Computed values

H-Ge(110) surface with each top Ge atom singly terminated, etch step (*Ge)(*GeH)2Ge(OH) + HF(g) → (*GeH)2GeF(OH) + *GeH (HF breaking the Ge-Ge back bond), cell area 1.36 nm² / r2SCAN+rVV10 (remark: not checked against measurements) / adsorption energy before reaction (negative if bound): -0.55 eV / reaction energy (from the separated reactants to the product): -0.04 eV
H-Si(110) surface with each top Si atom singly terminated, etch step (*Si)(*SiH)2SiH + NF2(g) → (*Si)(*SiH)2Si• + NHF2(g) (NF2• taking H), cell area 1.25 nm² / RPBE//r2SCAN+rVV10 (remark: not checked against measurements) / adsorption energy before reaction (negative if bound): 0.08 eV / reaction energy (from the separated reactants to the separated products): 0.15 eV / reaction energy (from the separated reactants to the adsorbed products, before desorption): 0.18 eV / desorption energy of the gaseous product: -0.03 eV
low-cristobalite SiO2(101) carrying 4.9 single (Q³) SiOH groups per 100 Å², reaction O-H* + SnMe(NMe2)3 → O-Sn(NMe2)3* + CH4 (first ligand exchange), cell area 1.63 nm² / RPBE//r2SCAN+rVV10 (remark: not checked against measurements) / adsorption energy before reaction (negative if bound): -0.25 eV / reaction energy (from the separated reactants to the separated products): -0.75 eV / reaction energy (from the separated reactants to the adsorbed products, before desorption): -0.67 eV / desorption energy of the gaseous product: -0.08 eV
β-Si3N4(0001) with 6.0 F and 6.0 NH per nm², etch step H(g) → H (on the site's own Si), with the surface's N-Si parted (the first reaction of H• near the Si-N back bond (to *NH) of (*N)2(*NH)SiF), 1.50 nm² cell / HSE06-D3(BJ)//r2SCAN+rVV10 with a ωB97M-V cluster correction (remark: not checked against measurements) / adsorption energy before reaction (negative if bound): 0.00 eV / reaction energy (from the separated reactants to the product): 1.36 eV